First-principles data

Calculations on the (0001) face of rhombohedral zinc phosphorus triselenide (R-3) (against: water) with band alignment (HSE06, as a correction to r2SCAN+rVV10) yield a HER driving force of conduction-band electrons at pH 7 from HSE06 of 0.34 eV, a HSE06 driving force for water oxidation at pH 7 of 0.80 eV and a lesser of the H₂ and O₂ evolution margins in neutral water at the lowest-energy facet with the HSE06 hybrid functional of 0.34 eV. With band alignment (HSE06, as a correction to r2SCAN), we obtain for the (0001) surface of ilmenite NaBiO3 (R-3) (against: water) a HER driving force of conduction-band electrons at pH 7 from HSE06 of -0.22 eV, a HSE06 driving force for water oxidation at pH 7 of 1.64 eV and a limiting margin by which the HSE06 band edges straddle the water redox potentials at pH 7 of -0.22 eV.